First-principles data

Within our DFT code (PBEsol), Si: silicon with 1 F, 3 Si and 1 H added, in charge state +2, structure f9f4e7 is found to have an energy change from the start of 1.11 eV. Si, doped with 10^18.7 cm⁻³ Ga, grown at 900 °C was studied in VASP (PBEsol) (remark: in holes, at the solubility limit), where its log10 of the doping limit in cm⁻³ equals 19.88. Within hybrid DFT (HSE06), HgThV2O8 in I-4m2 is found to have a theoretical band-gap energy of 4.19 eV. Within DFT-PBE, BaY4Ga5 in Cmcm is found to have a crystallographic density Dx of 5.24 g/cm³, a decomposition energy ΔEd (compound minus competing phases) of 26 meV/atom, an atomization energy per atom of 3.77 eV atom⁻¹ and a density of states at the Fermi level of 0.92 per eV per atom. Within hybrid DFT (HSE06), ZnIn2Se4 (zinc indium selenide) in Pmm2, #25 is found to have a theoretical smallest direct gap of 1.06 eV. In the lab, ZnIn2Se4 (phase not stated) shows a smallest direct gap of 2.0 eV. Within HSE06, with the vacuum from r2SCAN+rVV10, the (110) surface of TaCoGe in F-43m is found to have an ionization energy (HSE06) of 5.15 eV and an E_vac − EC (HSE06) of 3.38 eV. CuKSc2Te4 in P2/m, #10 was studied in r2SCAN+rVV10, where its theoretical smallest direct gap equals 0.78 eV. ZnSe, doped with 10^19.5 cm⁻³ Li, grown at 1000 °C with anion share 1 was studied in HSE (33% exact exchange) defect energies with mass action, where its common logarithm of the number of holes per cubic centimeter equals 18.18, its log10 concentration at the solubility limit (at./cm³) equals 20.42 and its chemical potential excess over saturation equals -0.175 eV. Pd13Tl3 in Im-3m, #229 was studied in DFT (r2SCAN), where its mean atomic volume equals 16.1 A^3/atom. Within DFT (r2SCAN), BiGeRh2 in P2_1/c, #14 is found to have a net spin moment of 0.00 Bohr magnetons per atom. Within DFT-PBE, HfLu3N4 in Pm-3m, #221 is found to have a net spin moment of 0.00 Bohr magnetons per atom. Within our DFT code (PBEsol), GaN: the GaN(10−10) surface with 2 Cl and 1 H added, structure 32e51a is found to have an energy change from the start of 2.25 eV. Within DFT (r2SCAN), Be2Sc(11-22) surface in P6/mmm, #191 is found to have an electron work function of 3.44 eV. Within DFT (r2SCAN), CdH2Pd3 in Cmmm, #65 is found to have a formation enthalpy of -0.20 eV atom⁻¹. CN|Si1Ge1Si1|F at −1.2% strain with 20×10¹² electrons per cm² was studied in our DFT code (LDA, charged gate), where its Vg equals -1.86 V and its capacitive equivalent oxide thickness (CET) equals 1.69 nm. Within DFT (r2SCAN), InPO4 (indium phosphate) in I4_1/amd, #141 is found to have a formation enthalpy of -2.21 eV atom⁻¹. Within a learned potential, on slabs that it relaxed and DFT didn't, Eu2IrNa2 in P-3m1, #164 (face: (0 0 1)) is found to have a mean surface energy γ of the equilibrium morphology (slabs relaxed by ML force field, not by DFT) of 0.31 J/m², a relative area of the predominant {hkl} family on the equilibrium crystal shape (ECS), from MLIP-optimized slabs without DFT reoptimization of 45 %, an equilibrium crystal shape (ECS) flatness (slabs relaxed by ML potential, not DFT) of 2.2, an equilibrium morphology elongation (slabs optimised with an ML potential, not with DFT) of 1, an ECS sphericity from MLFF-relaxed slabs without DFT relaxation of 0.83 and a {001} contribution to the surface area of the equilibrium crystal shape (ECS), from slabs optimized with an ML potential rather than DFT of 45 %. Within r2SCAN+rVV10, Li2O5Os in Cm, #8 is found to have a formation enthalpy of -1.42 eV atom⁻¹. Within DFT (r2SCAN), scheelite-type hafnium germanate is found to have an Eb (hydrogenic donor) of 79.51 meV, an effective Bohr radius of a hydrogenic donor of 5.6 Å and a total (electronic + ionic) dielectric constant ε0 for screening of a point charge of 16.1. Within RPBE, palladium on the (0001) face of ruthenium (temperature 250 °C, pressure 100 Pa) is found to have a minimum exchange energy with the second layer of 1.26 eV, an O + H reaction barrier of 0.85 eV and an activation energy for OH + H of 0.58 eV. The (100) facet of NpSb (neptunium antimonide) in Fm-3m, #225 was studied in RPBE, where its DFT (RPBE) adsorption energy for H* equals 0.87 eV. Within r2SCAN+rVV10, CaCl6CuY(001) surface in C2, #5 is found to have an ionization energy of 6.03 eV. Cu2PbS4Si in Ama2, #40 was studied in r2SCAN+rVV10, where its formation enthalpy equals -0.58 eV atom⁻¹. Within VASP (PBE, half hole), the O-bridged dimer of Cl-terminated Si (left) and H-terminated Si(O) (right) is found to have an O 1s CLS of -0.84 eV and a Si 2p CLS (left atom) of 1.72 eV.